r²SCAN predicts that Zr4IrGa (P4/mcc) has a density of electronic states at εF of 1.09 per eV per atom. r²SCAN gives LaRu2RhGa4 (R-3m) a density of electronic states at εF of 0.69 per eV per atom. r²SCAN gives Ca2Co2As2N (C2/m) a density of electronic states at εF of 0.38 per eV per atom. r²SCAN gives HfZrTiAg (P4mm) a density of electronic states at εF of 0.72 per eV per atom.